Computed values

## SrTiSi2O7 (Cmcm), -0.75% uniaxial strain along [001]
SevenNet-l3i5 (machine-learned potential) results
total energy per atom referenced to zero strain: 0.524 meV per atom
uniaxial stress (tension positive): -1.738 GPa

## Pb3SnSe3Te (No. 160), (0001) plane strained biaxially by -3%
r2SCAN+rVV10 results
total energy per atom referenced to zero strain: 12.61 meV per atom
mean biaxial stress (tension positive): -2.156 GPa

## Ruddlesden-Popper Sr2TiO4 (I4/mmm), +1% biaxial strain in the (110) plane
rigid-ion Morse (force field) results
total energy per atom referenced to zero strain: 2.189 meV per atom
mean biaxial stress (tension positive): 2.486 GPa

## wurtzite beryllium sulphide (No. 186), (0001) plane strained biaxially by +1%
AM05 results
total energy per atom referenced to zero strain: 1.944 meV per atom
mean biaxial stress (tension positive): 2.194 GPa

## KInCl3 (No. 146), (0001) plane strained biaxially by -0.5%
DFT (r2SCAN) results
total energy per atom referenced to zero strain: 0.088 meV per atom
mean biaxial stress (tension positive): -0.102 GPa

## W2SnS3Se3 (Cm), +0.8% biaxial strain in the (001) plane
PET-OMat-S+D3(BJ) (machine-learned potential) results
total energy per atom referenced to zero strain: 1.138 meV per atom
mean biaxial stress (tension positive): 1.087 GPa

## molybdenum dinitride (No. 187), (0001) plane strained biaxially by +0.75%
DFT (r2SCAN) results
total energy per atom referenced to zero strain: 1.965 meV per atom
mean biaxial stress (tension positive): 4.847 GPa

## hexagonal dilithium peroxide (No. 194), (0001) plane strained biaxially by -0.8%
DFT-PBEsol results
total energy per atom referenced to zero strain: 1.073 meV per atom
mean biaxial stress (tension positive): -1.920 GPa

## BC8 elemental silicon, -2.4% equibiaxial strain in (001), other strain components zero
Stillinger-Weber (force field) results
total energy per atom referenced to zero strain: 9.838 meV per atom
mean biaxial stress (tension positive): -3.963 GPa

## Al5P4Sb (I-4), -1.5% biaxial strain in the (001) plane
GFN1-xTB (tight binding) results
total energy per atom referenced to zero strain: 3.039 meV per atom
mean biaxial stress (tension positive): -1.539 GPa

## RbCdYBr5Cl (P1), +1% uniaxial strain along [001]
MACE-MPA-0 (machine-learned potential) results
total energy per atom referenced to zero strain: 0.104 meV per atom
uniaxial stress (tension positive): 0.086 GPa

## ordered W0.5Mo0.5S1.5Se0.5 (No. 156), uniaxial strain ε = +1.2% along [0001]
r2SCAN+D3(BJ) results
total energy per atom referenced to zero strain: 0.294 meV per atom
uniaxial stress (tension positive): 0.592 GPa

## InGa5Bi6 (No. 156), -3% equibiaxial strain in (0001), other strain components zero
DFT (r2SCAN) results
total energy per atom referenced to zero strain: 20.04 meV per atom
mean biaxial stress (tension positive): -3.373 GPa

## trigonal elemental selenium (No. 152), (10-10) plane strained biaxially by -1%
PET-OMat-S+D3(BJ) (machine-learned potential) results
total energy per atom referenced to zero strain: 0.574 meV per atom
mean biaxial stress (tension positive): -0.411 GPa

## Cs4ZnP2 (No. 166), (0001) plane strained biaxially by +0.8%
SevenNet-l3i5+D3(BJ) (machine-learned potential) results
total energy per atom referenced to zero strain: 0.437 meV per atom
mean biaxial stress (tension positive): 0.194 GPa

## V2GaC (No. 194), +3.6% strain along the [11-20] axis, no transverse cell relaxation
PET-OMat-S (machine-learned potential) results
total energy per atom referenced to zero strain: 13.47 meV per atom
uniaxial stress (tension positive): 9.500 GPa

## Hg2Zn4S3Se3 (No. 156), uniaxial strain ε = +2% along [0001]
vdW-DF3-opt2 results
total energy per atom referenced to zero strain: 2.293 meV per atom
uniaxial stress (tension positive): 1.754 GPa

## ScAlPAs (R3m), -1% biaxial strain in the (11-20) plane
DFT-PBEsol results
total energy per atom referenced to zero strain: 1.529 meV per atom
mean biaxial stress (tension positive): -1.000 GPa

## ordered Ba0.75Ca0.25Se (No. 123), uniaxial strain ε = -4.5% along [110]
PET-OMat-S (machine-learned potential) results
total energy per atom referenced to zero strain: 21.49 meV per atom
uniaxial stress (tension positive): -4.779 GPa

## Pd8Te (No. 139), uniaxial strain ε = +2% along [001]
GFN1-xTB (tight binding) results
total energy per atom referenced to zero strain: 0.780 meV per atom
uniaxial stress (tension positive): 1.292 GPa

## ordered In0.5GaAl0.5O3 (No. 148), +1.5% equibiaxial strain in (0001), other strain components zero
MACE-MPA-0 (machine-learned potential) results
total energy per atom referenced to zero strain: 7.162 meV per atom
mean biaxial stress (tension positive): 6.833 GPa

## lead diselenide (No. 140), uniaxial strain ε = -0.75% along [100]
sX-LDA results
total energy per atom referenced to zero strain: 0.162 meV per atom
uniaxial stress (tension positive): -0.252 GPa

## Ca2V2O7 (P-1), +1% biaxial strain in the (001) plane
DFT (r2SCAN) results
total energy per atom referenced to zero strain: 1.412 meV per atom
mean biaxial stress (tension positive): 1.694 GPa

## RbLiCdO2 (No. 12), (001) plane strained biaxially by +3%
DFT-PBEsol results
total energy per atom referenced to zero strain: 8.923 meV per atom
mean biaxial stress (tension positive): 2.883 GPa